Simulation summary

## Ru2LaKS6 (space group #123)
PBE results
density of states N(E) averaged over approximately EF ± 0.2 eV: 0.803 states/eV per atom

## In3SrLiP4 (space group #215)
PBEsol results
volume: 25.8 Å^3/atom

## AlInScN3 (space group #164)
PET-OMAD-S (machine-learned potential) results
C44: 121.3 GPa
Voigt-Reuss-Hill Poisson ratio ν_VRH: 0.223
longitudinal sound speed in the polycrystalline material: 8.029 km s⁻¹
aggregate shear-wave velocity VS: 4.794 km s⁻¹
Debye temperature from elastic constants: 718.0 K

## Re2ZrHfSi2 (space group #6)
PBE results
E_f: -0.77 eV/atom

## TiZr2HfO8 (space group #21), +4.5% shear strain between [010] and [100]
PBEsol results
static k value: 21.6

## ZrHfCl8 (space group #3)
HSE06 results
calculated Eg: 4.89 eV

## Ni5PtMn2 (space group #47), +2% uniaxial strain along [100], other dimensions held
PBEsol results
calculated Eg: 0.00 eV

## AlGa5In2N8 (space group #156), +1.6% biaxial strain in the (0001) plane, other dimensions held
PBE results
hole conductivity effective mass (directional harmonic mean): 0.497 m0
E(ε) − E(0): 7.182 meV/atom
avg. in-plane stress (+ = tension): 5.607 GPa

## Zn2Ca3SrN4 (space group #38)
PBEsol results
remark: doubtful
hole conductivity effective mass (directional harmonic mean): 0.773 m0

## Ni3AgIn6 (space group P3m1)
PBE results
density of states N(E) averaged over approximately EF ± 0.2 eV: 0.253 states/eV per atom

## GeSSe (space group #156)
r2SCAN results
remark: doubtful: the gap is so narrow that the bands may be inverted
hole conductivity effective mass (directional harmonic mean): 0.534 m0

## Sr3SO6, isolated sheet
LDA results
effective mass of electrons: 0.61 m0

## WTaCSi (space group #12), +2.4% biaxial strain in the (001) plane
PBE results
density of states N(E) averaged over approximately EF ± 0.2 eV: 0.424 states/eV per atom

## Al7InN8 (space group #156)
PBE results
hole conductivity effective mass (directional harmonic mean): 0.818 m0

## HfSi3C4 (space group #156)
MACE-MPA-0 (machine-learned potential) results
volume: 12.0 Å^3/atom

## ScGaO3 (space group R3c), at 10 GPa
GW (G₀W₀@PBE) results
calculated minimum direct band gap: 5.891 eV